Calculated properties

When Ba₂MnAs₂ (space group Ibam) (T = 600 K) is calculated with r²SCAN+rVV10, the median free path (heat carriers) is 12 nm, the median speed (heat carriers) is 1.8 km/s and the median lifetime (heat carriers) is 5.3 ps. When Pt3In2 (space group P63/mmc) (at 600 K) is calculated with DFT (r2SCAN), the median free path (heat carriers) is 11 nm, the median speed (heat carriers) is 1.8 km/s and the median lifetime (heat carriers) is 5.8 ps. When Ca₂YW₂O₈(AsO₄) (space group I4₁/a) (T = 600 K) is calculated with DFT (r2SCAN), the median free path (heat carriers) is 4.5 nm, the median speed (heat carriers) is 2.3 km/s and the median lifetime (heat carriers) is 1.8 ps. We ran DFT (r2SCAN) on Tb₂OSeF₂ (space group P6₃/m) (T = 600 K) and found that its median free path (heat carriers) is 11 nm, its median speed (heat carriers) is 2.2 km/s and its median lifetime (heat carriers) is 5.3 ps. When Ca₃MgSn₂ (space group Ibam) (T = 300 K) is calculated with DFT (r2SCAN), the median free path (heat carriers) is 27 nm, the median speed (heat carriers) is 2.4 km/s and the median lifetime (heat carriers) is 10 ps. We ran DFT (r2SCAN) on In₂SnSiP₄ (space group Fmm2) (T = 600 K) and found that its median free path (heat carriers) is 61 nm, its median speed (heat carriers) is 2.4 km/s and its median lifetime (heat carriers) is 23 ps. We ran DFT (r2SCAN) on Ag2MgSiS4 (space group I-4) (at 300 K) and found that its median free path (heat carriers) is 4.3 nm, its median speed (heat carriers) is 1.5 km/s and its median lifetime (heat carriers) is 3.9 ps. We ran r²SCAN+rVV10 on AgZnGaTe3 (space group Cm) (at 300 K) and found that its median free path (heat carriers) is 72 nm, its median speed (heat carriers) is 1.7 km/s and its median lifetime (heat carriers) is 32 ps. We ran DFT (r2SCAN) on SmBi2O4Br (space group P4/mmm) (at 300 K) and found that its median free path (heat carriers) is 41 nm, its median speed (heat carriers) is 2.1 km/s and its median lifetime (heat carriers) is 20 ps. We ran DFT (r2SCAN) on KCr5S8 (space group C2/m) (at 300 K) and found that its median free path (heat carriers) is 11 nm, its median speed (heat carriers) is 2.6 km/s and its median lifetime (heat carriers) is 4.8 ps. When AgCuPtO₄ (space group C2/m) (T = 600 K) is calculated with DFT (r2SCAN), the median free path (heat carriers) is 12 nm, the median speed (heat carriers) is 2.2 km/s and the median lifetime (heat carriers) is 5.0 ps. When BaMn₂O₃ (space group Immm) (T = 600 K) is calculated with r²SCAN+U, the median free path (heat carriers) is 8.5 nm, the median speed (heat carriers) is 2.8 km/s and the median lifetime (heat carriers) is 3.1 ps. When Ca2PdF6 (space group Cmce) (at 600 K) is calculated with DFT (r2SCAN), the median free path (heat carriers) is 9.2 nm, the median speed (heat carriers) is 2.7 km/s and the median lifetime (heat carriers) is 3.1 ps. We ran r²SCAN+rVV10 on Y₂Se₂S (space group Immm) (T = 600 K) and found that its median free path (heat carriers) is 19 nm, its median speed (heat carriers) is 2.4 km/s and its median lifetime (heat carriers) is 6.8 ps. We ran DFT (r2SCAN) on beta-niobium hemicarbide (T = 300 K) and found that its median free path (heat carriers) is 98 nm, its median speed (heat carriers) is 2.4 km/s and its median lifetime (heat carriers) is 50 ps. We ran DFT (r2SCAN) on silver diphosphide (AgP₂) (space group P2₁/c) (T = 300 K) and found that its median free path (heat carriers) is 19 nm, its median speed (heat carriers) is 2.2 km/s and its median lifetime (heat carriers) is 8.1 ps.